Calculated properties

Within transition-state theory on optB88-vdW//r2SCAN+rVV10, bis(ethylcyclopentadienyl)ruthenium adsorbed on adsorbate-free amorphous HfO2 (1.19 nm² cell, gas at 10 Pa) (remark: not checked against measurements; crowded by its periodic images; one patch of a glass that a learned potential made) is found to have a log10 of the equilibrium fractional coverage by the intact molecule, ignoring reactions (250 °C) of -0.3.